DFT-r2SCAN predicts that H trapped at a vacancy of Nb in NbSi2 (space group P6222) (H next to 2 Si and 1 Nb) has a partial charge on hydrogen from Bader analysis of -0.54 e and a V_Bader(H) of 5.2 Å³.
HSE06 on r²SCAN geometries gives an O atom (neighbours In at 2.10 Å (which has 5 O), Zn at 2.10 Å (4 O), In at 2.11 Å (6 O), In at 2.40 Å (6 O); 3.01 Å from the defect) at an O vacancy holding one H (charge +1; as H on metal; the missing O was bonded to 4 In; nearest metals In at 2.0 Å, In at 2.4 Å, In at 2.5 Å, In at 2.7 Å and Zn at 3.1 Å) in amorphous In-Zn oxide (In:Zn = 5:1) (remark: such values missed their lab check; a learned potential made the glass) a nuclear quadrupole coupling constant C_Q of ¹⁷O of 5.03 MHz and an EFG asymmetry parameter η of 0.13.
rev-vdW-DF2 predicts that H transfer to the surface (SiH2Cl2* → SiHCl2* + H*) on the Si-terminated (112) slab of tetragonal WSi2 with a preadsorbed Br layer of 6.4 atoms nm⁻² (lateral cell area: 1.24 nm²) (remark: this method missed its lab check on clean surfaces' barriers; the surface itself rearranges; an adsorbed state may be short-lived; the layer has a lower arrangement that the search missed; the barrier may be too high, as the path starts above the reactants' lowest state; the layer rearranges into a higher form than its reference, and a lower one may exist) has an activation energy from the adsorbed reactant of 1.71 eV.
PBEsol on rescaled r²SCAN geometries predicts that a C interstitial defect in MoP (space group P-6m2) (lowest-energy site, diamond reference for C) (remark: not checked against measurements) has a solution energy without ZPE correction of 3.82 eV.
DFT-HSE06 predicts that the complex formed by Sc on the Hf site and C on the O site in ordered Hf0.5Zr0.5O2 (space group Pc) (polar orthorhombic phase, Hf and Zr in alternate (001) planes, charge +2, spin 1/2, on the O site with 1 Hf and 2 Zr at a mean 2.11 Å, about C1 symmetry, nucleus: Sc with 6 O at 2.04 to 2.17 Å and 1 C at 2.26 Å, part of the defect, 2.26 Å from the atom with the most spin) (remark: transition-metal guests' couplings missed their lab check) has a ⁴⁵Sc isotropic hfc constant of 10.6 MHz and an axial anisotropic part b of the scandium-45 hyperfine tensor (A∥ = a + 2b) of 13.3 MHz.
r²SCAN with half a core hole predicts that an O atom (of a hydroxyl; neighbours Ga at 1.88 Å (which has 4 O), Zn at 2.07 Å (5 O); H at 0.969 Å; 0.97 Å from the defect) at interstitial H (charge +1; as a hydroxyl; nearest metals Ga at 2.4 Å, Zn at 2.5 Å, Ga at 2.8 Å, Zn at 2.9 Å and Ga at 3.1 Å) in amorphous oxide with a metal composition of In:Ga:Zn = 3:2:1 (1 eV broadening applied, energy calibrant: measured ZnO peak) (remark: such values missed their lab check; a learned potential made the glass) has a X-ray absorption onset E_onset at the O K edge (0.25 Mb criterion) of 534.37 eV, an absorption-weighted mean photon energy ⟨E⟩ at the O K edge from 528 to 548 eV of 540.01 eV and an energy of the absorption maximum in the single-peaked O K-edge spectrum of 538.4 eV.
r²SCAN on HSE06 geometries predicts that Co on Ti's site in tetragonal SrTiO3 (space group I4/mcm) (charge +1, spin 1, about C1 symmetry, nucleus: O with 1 Co at 1.75 Å, 1 Ti at 2.27 Å and 4 Sr at 2.66 to 2.83 Å, 1.75 Å from the atom with the most spin) (remark: a lower, rearranged state exists; some of the distortion may be the host's own; in a test radical the isotropic part was over 25% off the all-electron value) has an isotropic hyperfine parameter a for ¹⁷O of -19.5 MHz and an anisotropic part b of the ¹⁷O hyperfine interaction (A∥ = a_iso + 2b) of 14.1 MHz.
r²SCAN+rVV10 + harmonic transition-state theory on rescaled rev-vdW-DF2 geometries and vibrations predicts that N penetration into C49-TiSi2 through its Si-terminated (021) surface (axes a < c < b, 1.2 N atoms/nm², from its most stable site on the surface to that up to 2.37 Å deep) (remark: not checked against measurements; the real surface would probably be partly covered by its own adatoms) has a common logarithm of the first-order rate constant (s⁻¹) at 200 °C of -14.9, a common logarithm of the first-order rate constant (s⁻¹) at 300 °C of -10.0 and a common logarithm of the first-order rate constant (s⁻¹) at 400 °C of -6.6.